Task: estimate the DFT-r2SCAN result for bcc Mo Σ3 (112)[11̄0] symmetric tilt grain boundary containing N solute (most stable site, one solute atom per 0.73 nm²).
Answer: shortest N-Mo distance from the solute 2.02 Å, Bader partial charge of the N impurity atom -1.55 e and Voronoi volume of the N solute 9.2 Å³